Relaxed structures from a DFT study of MgCp2 adsorbed on Si(100)-(2×1), with one NH2 and one H on each dimer, and every NH2 on the same side of the row

They can include metastable forms and reference structures, such as a clean host or a free molecule. Learned potentials proposed many of the starting structures, and made any amorphous part.

A slab (C10H38MgN4Si56), relaxed in r2SCAN+rVV10 with the first 32 atoms held:
109
Lattice="10.8715 0 0 0 10.8715 0 0 0 32" pbc="T T F"
H 0.806 0.806 5.006
H 6.239 0.804 5
H 1.912 1.912 5.006
H 7.35 1.914 5
H 3.524 3.524 5.006
H 8.957 3.522 5
H 4.63 4.63 5.006
H 10.068 4.632 5
H 0.804 6.239 5
H 6.242 6.242 5.006
H 7.348 7.348 5.006
H 1.914 7.35 5
H 3.522 8.957 5
H 8.959 8.959 5.006
H 4.632 10.068 5
H 10.066 10.066 5.006
Si 0 0 5.928
Si 5.436 0 5.928
Si 2.718 2.718 5.928
Si 8.154 2.718 5.928
Si 0 5.436 5.928
Si 5.436 5.436 5.928
Si 2.718 8.154 5.928
Si 8.154 8.154 5.928
Si 4.077 1.359 7.287
Si 9.513 1.359 7.287
Si 1.359 4.077 7.287
Si 6.795 4.077 7.287
Si 4.077 6.795 7.287
Si 9.513 6.795 7.287
Si 1.359 9.513 7.287
Si 6.795 9.513 7.287
Si 8.13 0.019 8.643
Si 5.464 2.691 8.644
Si 10.852 2.746 8.639
Si 8.173 5.419 8.649
Si 2.69 5.457 8.639
Si 0.017 8.136 8.65
Si 5.417 8.18 8.641
Si 2.745 10.845 8.644
Si 1.361 1.362 9.909
Si 4.075 4.075 9.906
Si 6.798 6.812 9.929
Si 9.499 9.513 9.933
Si 6.801 1.35 10.085
Si 9.519 4.081 10.079
Si 1.356 6.791 10.079
Si 4.087 9.51 10.084
Si 10.861 0.023 11.226
Si 2.741 2.697 11.23
Si 5.417 5.449 11.216
Si 8.155 8.155 11.278
Si 8.172 2.712 11.471
Si 0.003 5.435 11.491
Si 2.724 8.141 11.469
Si 5.46 10.85 11.493
Si 4.026 1.413 12.728
Si 1.453 3.988 12.705
Si 6.72 4.156 12.659
Si 4.137 6.709 12.742
Si 1.283 9.589 12.669
Si 9.604 1.306 12.756
Si 9.45 6.859 12.766
Si 6.875 9.436 12.788
Si 2.224 0.465 13.917
Si 4.976 3.217 13.911
Si 7.624 5.914 13.924
Si 10.393 8.681 13.929
Si 0.567 2.218 13.972
Si 3.226 4.883 13.963
Si 5.922 7.614 13.991
Si 8.696 10.388 13.997
H 5.477 2.865 15.269
H 7.905 5.472 15.319
H 10.833 8.391 15.324
H 2.566 10.857 15.287
N 2.67 5.167 15.636
N 0.323 2.769 15.653
H 10.522 3.541 15.732
H 1.881 5.821 15.69
N 5.435 7.8 15.653
N 8.504 10.868 15.658
H 7.82 0.707 15.883
H 4.739 8.499 15.877
H 9.663 6.621 16.048
H 3.877 1.577 16.129
H 10.802 2.022 16.227
H 3.408 5.596 16.195
H 6.155 7.803 16.362
H 8.487 10.146 16.366
C 10.195 6.08 16.815
C 3.527 1.992 17.06
Mg 1.831 3.666 17.08
H 8.874 4.326 17.186
H 1.068 7.4 17.223
H 4.937 3.686 17.419
C 9.789 4.865 17.399
C 0.53 6.48 17.417
H 1.86 0.617 17.623
C 4.097 3.091 17.75
C 2.473 1.477 17.857
C 10.758 4.491 18.354
C 0.894 5.499 18.366
C 2.393 2.26 19.029
C 3.393 3.255 18.962
H 10.68 3.668 19.051
H 1.7 5.577 19.083
H 3.591 4.007 19.712
H 1.692 2.12 19.839

A slab (C10H38MgN4Si56), relaxed in r2SCAN+rVV10 with the first 32 atoms held:
109
Lattice="10.8715 0 0 0 10.8715 0 0 0 32" pbc="T T F"
H 0.806 0.806 5.006
H 6.239 0.804 5
H 1.912 1.912 5.006
H 7.35 1.914 5
H 3.524 3.524 5.006
H 8.957 3.522 5
H 4.63 4.63 5.006
H 10.068 4.632 5
H 0.804 6.239 5
H 6.242 6.242 5.006
H 7.348 7.348 5.006
H 1.914 7.35 5
H 3.522 8.957 5
H 8.959 8.959 5.006
H 4.632 10.068 5
H 10.066 10.066 5.006
Si 0 0 5.928
Si 5.436 0 5.928
Si 2.718 2.718 5.928
Si 8.154 2.718 5.928
Si 0 5.436 5.928
Si 5.436 5.436 5.928
Si 2.718 8.154 5.928
Si 8.154 8.154 5.928
Si 4.077 1.359 7.287
Si 9.513 1.359 7.287
Si 1.359 4.077 7.287
Si 6.795 4.077 7.287
Si 4.077 6.795 7.287
Si 9.513 6.795 7.287
Si 1.359 9.513 7.287
Si 6.795 9.513 7.287
Si 8.129 0.019 8.642
Si 5.464 2.691 8.644
Si 10.852 2.745 8.639
Si 8.173 5.419 8.649
Si 2.69 5.456 8.639
Si 0.017 8.135 8.649
Si 5.417 8.179 8.642
Si 2.745 10.844 8.644
Si 1.361 1.361 9.909
Si 4.075 4.074 9.907
Si 6.797 6.81 9.93
Si 9.498 9.511 9.931
Si 6.8 1.349 10.085
Si 9.518 4.08 10.079
Si 1.356 6.79 10.079
Si 4.087 9.508 10.085
Si 10.86 0.02 11.222
Si 2.74 2.696 11.23
Si 5.416 5.448 11.219
Si 8.154 8.153 11.278
Si 8.171 2.711 11.47
Si 0.003 5.433 11.49
Si 2.724 8.138 11.469
Si 5.46 10.848 11.493
Si 4.026 1.41 12.727
Si 1.452 3.985 12.705
Si 6.72 4.154 12.661
Si 4.135 6.706 12.747
Si 1.282 9.586 12.665
Si 9.603 1.302 12.751
Si 9.449 6.857 12.766
Si 6.874 9.434 12.789
Si 2.223 0.461 13.913
Si 4.975 3.213 13.912
Si 7.625 5.913 13.924
Si 10.394 8.679 13.928
Si 0.563 2.213 13.968
Si 3.225 4.876 13.966
Si 5.922 7.612 13.993
Si 8.696 10.385 13.996
H 5.469 2.866 15.275
H 7.906 5.471 15.319
H 10.835 8.389 15.323
H 2.566 10.845 15.28
N 0.307 2.764 15.647
N 2.674 5.142 15.644
H 10.511 3.541 15.72
H 1.89 5.801 15.709
N 5.44 7.799 15.655
N 8.507 10.869 15.657
H 7.822 0.707 15.88
H 4.742 8.495 15.882
H 9.67 6.615 16.047
H 3.873 1.557 16.123
H 10.774 2.019 16.215
H 3.416 5.559 16.207
H 6.162 7.801 16.363
H 8.489 10.148 16.365
C 10.195 6.068 16.814
C 3.502 1.949 17.056
Mg 1.814 3.634 17.078
H 8.855 4.328 17.184
H 1.081 7.37 17.223
C 9.776 4.858 17.398
C 0.534 6.455 17.416
H 1.82 0.565 17.546
H 4.904 3.632 17.487
C 2.429 1.417 17.815
C 4.055 3.032 17.785
C 10.74 4.473 18.353
C 0.888 5.469 18.364
C 2.321 2.172 19.003
C 3.324 3.167 18.984
H 10.654 3.65 19.049
H 1.694 5.539 19.082
H 1.603 2.013 19.794
H 3.505 3.9 19.757
